r2SCAN meta-GGA predicts that GaTiSbO6 (P4_2nm) has a formation energy from the elements of -2.3 eV per atom. r2SCAN+rVV10 predicts that a (0001) slab of KTlCO3 (P-3m1) has an E_vac − E_VBM (semilocal DFT) of 4.93 eV and an electron affinity E_ea calculated with a semilocal XC functional of 2.64 eV. r2SCAN meta-GGA predicts that a neutral N-site vacancy in MgHf5N5 (C2/m) (N-rich) has an E_f of 4.2 eV. r2SCAN meta-GGA predicts that a dilute Sc impurity in Hf3AlC (Cmcm) has an enthalpy of dissolution per Sc atom of 0.06 eV, a solution energy of Sc referenced to its chemical potential at saturation of 0.27 eV and a Sc impurity relaxation volume Ω_rel of 1.2 Å^3. r2SCAN meta-GGA predicts that a (001) slab of SrRu2Ga2C (P4/mmm) has a surface energy per unit area of 1.2 J m⁻². r2SCAN+U predicts that Sr8Y3Cu8BeNb4O32 (P1) has an incompressibility of 130 GPa. a hydrogen-like model (on r2SCAN's band mass) predicts that a Ga dopant on a Zn site in Zn3Se2S (Cc) (remark: a hydrogen-like estimate) has a HSE06 donor charge transition level below the conduction band minimum of 0.03 eV and a HSE06-calculated depth ΔE of the deepest defect level from the closer of E_c and E_v of 0.03 eV. r2SCAN meta-GGA predicts that Al6Ge5 (R-3c) has a formation energy from the elements of 0.0 eV per atom. r2SCAN meta-GGA predicts that Ho2Cu2Zn (P4/mbm) (remark: 4f moments left out) has a magnetic moment per atom of 0.0 μ_B/atom. HSE06 hybrid DFT predicts that NaSrSnNbO6 (P21) has a calculated E_gap of 5.0 eV. the study of adsorption in HSE06+D4 (starting from r2SCAN+rVV10's structures) predicts that a (0001) slab of tetradymite-type Bi2Te2Se has a HSE06-D4 adsorption energy of CO of -0.10 eV. r2SCAN meta-GGA gives a (100) slab of Ca3Ga2Ge3 (Pnma) an electron work function of 3.3 eV. r2SCAN meta-GGA predicts that Na2Mg5InSn2 (P6_3/mmc) has a volumetric mass density of 3.16 g/cm³, an energy above the convex hull of competing phases of 104 meV atom⁻¹, an atomization energy per atom of 2.09 eV per atom and a total DOS at the Fermi energy of 0.30 per eV per atom. r2SCAN meta-GGA predicts that CuAs2O6 (C2/m) has a shear elastic modulus of 57 GPa and a modulus of elasticity of 152 GPa. r2SCAN meta-GGA gives FePd6Bi (Fm-3m) a largest atomic magnetic moment of 3.61 μB, a net magnetization of 0.00 T, a magnitude of the spin polarisation P at the Fermi energy of 0.00 % and an E(lowest non-FM order) − E(FM) of -72 meV per magnetic atom. HSE06 hybrid DFT predicts that wurtzite-derived Zn2PN3 has a magnetic moment per atom of 0.0 μ_B/atom. r2SCAN meta-GGA predicts that a (001) slab of ThAuAl2 (Cmcm) has a surface energy per unit area of 1.5 J m⁻². r2SCAN meta-GGA predicts that Zr2CN (R-3m) has an incompressibility of 247 GPa. AMSET in r2SCAN with spin-orbit coupling gives orthorhombic BiSbSe3 (Pnma) (temperature: 300, carriers: electrons, doping: 19) an n-type carrier mobility at room temperature computed with AMSET of 28 cm²/(V s), an AMSET-predicted Seebeck coefficient α at room temperature for 10¹⁹ cm⁻³ electron doping of -282 μV/K and an AMSET power factor at room temperature and optimal electron doping of 14.2 μW/(cm K²). DD-r2SCANH with spin-orbit coupling predicts that tetragonal zircon BiVO4 has a calculated E_gap of 4.0 eV. r2SCAN meta-GGA predicts that Ba2MoN3 (P-1) has a cell volume per atom of 20 Å3/atom. r2SCAN+U gives CsNiFeF6 (Imma) a magnetic moment per atom of 0.3 μ_B/atom. BEEF-vdW, on RPBE's structures gives a (10-14) slab of La2Te (R-3m) (slab: large) a H adsorption energy (BEEF-vdW) of -0.78 eV, a S adsorption energy (BEEF-vdW) of -4.80 eV and an E_ads(H) − E_ads(S) (BEEF-vdW) of 4.02 eV. r2SCAN+rVV10 predicts that a neutral Cd-site vacancy in Mg2HgCdS4 (P-4m2) has a net moment change per monovacancy (ΔM_vac) of 0.00 μB.